rock-salt CaTe, neutral Ca monovacancy (VCa), 32-atom cell, Te-rich by DFT (PBE) -> formation energy 1.91 eV
CdH2 (Fm-3m), (111) surface, 17.5 Å film by DFT (PBE) (remark: doubtful: it includes the strain energy of another functional's geometry) -> surface formation energy -1.08 J/m²
ordered ZnS₀.₄Se₀.₆ (I4̄m2) by DFT (PBE) -> unit cell dimension a 3.970 Å, lattice parameter c 28.04 Å, calculated density 4.718 g/cm3, ⟨dNN⟩ 2.414 Å, shortest interatomic distance 2.380 Å
AlCu (112̄0) surface (R3̄m), 6.9 Å film by DFT-LDA -> electron work function 4.52 eV
ordered Mg₀.₂Cd₀.₈Ag (P4/mmm) by DFT (PBEsol) -> formation energy from the elements -0.11 eV atom⁻¹
LiF by HSE06 hybrid DFT -> calculated E_gap 11.61 eV; vs experiment: band gap 14.4 eV
LaYNb₂O₈ (C2) by r2SCAN+rVV10 -> calculated largest Eg near the Fermi energy 4.165 eV, calculated highest occupied to lowest unoccupied eigenvalue gap 4.165 eV
Li4InVO6 (Cm) by DFT (PBEsol) -> atomic volume 11.6 Å3/atom
ordered CsK₀.₅Rb₀.₅S₃ (0 1 0) surface (Cm), 11.4 Å film by DFT (PBEsol) -> ionization energy 4.49 eV
AlB₂P₂As (P3m1) by r2SCAN+D3(BJ) -> calculated E_gap 0.75 eV
ordered Sn₀.₅Ge₀.₂₅Si₀.₂₅ (1 1 0) surface (C2/m), 18.3 Å film, hydrogen-capped by RPBE+D3 -> EA 4.11 eV
Si₄C₃Ge (P4̄3m), neutral Ge monovacancy (VGe), 64-atom cell by r2SCAN meta-GGA (remark: doubtful) -> DOS within ~0.4 eV of EF 0.043 states/eV per atom
ordered W₀.₅Mo₀.₅S₁.₂₅Se₀.₇₅ (Cm) by HSE06@PBE -> calculated minimum direct band gap 1.983 eV
HfTaSi (Pnma), neutral Si monovacancy (VSi), 24-atom cell by DFT (PBE) -> DOS within ~0.4 eV of EF 0.583 states/eV per atom
Fe₃Ni₂, slab cut parallel to the (0001) plane, about 8 Å thick ({111} on the underlying cubic axes), with W for the outermost Fe by DFT (PBE) -> DOS within ~0.2 eV of EF 1.122 states/eV per atom, spin polarization near EF -19.60 %, maximum spin magnetic moment on a single atom 2.452 μB
InI (0 0 1) surface (Cmcm), 11.7 Å film by revTPSS (remark: doubtful: it includes the strain energy of another functional's geometry) -> surface formation energy 0.15 J/m²